DFT results

At the PET-OMAD-S+D3(BJ) (machine-learned potential) level, Cd$_{3}$Zn$_{2}$Se$_{4}$Te (space group R3m, rhombohedral) (remark: without LO-TO splitting) shows a maximum zone-center phonon frequency (no LO-TO splitting) of 226 cm^-1.
At the PBEsol level, AgVF$_{6}$ (space group R$\bar{3}$, rhombohedral) (remark: without LO-TO splitting) shows a maximum zone-center phonon frequency (no LO-TO splitting) of 622 cm^-1.
At the SevenNet-0 (machine-learned potential) level, SrRhBr$_{6}$ (space group R$\bar{3}$m, rhombohedral) shows a single-crystal elastic constant C44 of 8.30 GPa, a Voigt-Reuss-Hill Poisson ratio ν$_{VRH}$ of 0.356, a longitudinal sound velocity v$_{l}$ (polycrystalline) of 2.135 km s⁻¹, a shear sound speed (polycrystalline) of 1.009 km s⁻¹ and an elastic-constant Debye temperature T$_{D}$ of 103.3 K.
According to r2SCAN+D3(BJ)-ATM, C$_{3}$H$_{7}$NO$_{2}$Se (space group P2$_{1}$2$_{1}$2$_{1}$, orthorhombic) (on the lattice of C3H7NO2S) (remark: doubtful) has a hole conductivity effective mass (directional harmonic mean) of 7.108 m_0.
At the r2SCAN level, Sc$_{3}$AlN$_{4}$ (space group P2/m, monoclinic) shows a distance from nitrogen to the closest atom in its first coordination shell of 2.112 Å and a longest N bond length in the first coordination shell of 2.266 Å.
According to HSE06, RbLiCuAs (space group P21/m) has a lattice parameter a of 6.329 Å, a b of 4.978 Å, a unit-cell parameter c of 6.613 Å, a density of 3.687 g cm⁻³, a ⟨d$_{NN}$⟩ of 2.687 Å and an angle between the a and c axes of the conventional cell of 93.55 degrees.
According to PBEsol, UIn (space group P4/mmm) has a V/N of 21.4 Å³/atom.
At the r2SCANh level, MgInF$_{5}$ (space group Immm, orthorhombic) shows a calculated lowest direct band-gap energy E$_{dir}$ of 6.122 eV.
According to HSE06, Ta$_{6}$W$_{5}$Mo (space group Immm, orthorhombic) has a V/N of 16.7 Å³/atom.
According to r2SCAN, Ru$_{2}$Si (space group P6$_{3}$/mmc, hexagonal) has a formation enthalpy of -0.14 eV atom⁻¹.
According to r2SCAN, Li$_{3}$ClI$_{2}$ (space group Imm2, orthorhombic) has a calculated lowest direct band-gap energy E$_{dir}$ of 4.872 eV.
At the PBEsol+DMFT level, MgTaCo4Ga2 (space group P4/mmm) (+2.25% uniaxial strain along [110], other dimensions held) shows a largest screened d-shell local moment in the paramagnetic phase of 0.294 μ_B, an instantaneous d-shell moment (maximum over sites) of 1.407 μ_B and a QP mass enhancement of 1.609.
According to LDA, MgPbSe2 (space group I-42d) has a V/N of 31.2 Å³/atom.
At the r2SCAN level, Co5Ge3 (space group Cmmm) shows a mean density of states in a window of roughly ±0.2 eV centred on E$_{F}$ of 0.627 states/eV per atom, a near-E$_{F}$ spin polarization of -15.80 % and a maximum site-projected spin moment of 1.344 μ_B.
According to r2SCAN, PbTiAs$_{2}$O$_{8}$ (space group C2/m, monoclinic) (+4.5% biaxial strain in the (010) plane) (remark: doubtful) has a hole conductivity effective mass (directional harmonic mean) of 2.203 m_0.
At the SevenNet-l3i5 (machine-learned potential) level, Cu$_{2}$GaAlO$_{4}$ (space group P$\bar{3}$m1, trigonal) shows a Hill shear modulus of 64.07 GPa, a Hill Young's modulus E$_{H}$ of 170.1 GPa, a single-crystal elastic constant C11 of 239.1 GPa, a single-crystal elastic constant C12 of 80.39 GPa, a single-crystal elastic constant C13 of 106.0 GPa and a single-crystal elastic constant C33 of 508.6 GPa.